crystal  space group  case  functional  remark  top zone-centre optical mode [cm⁻¹]
Cu2La  P6/mmm  under 3 GPa  PET-OMat-S (machine-learned potential)  without LO-TO splitting  189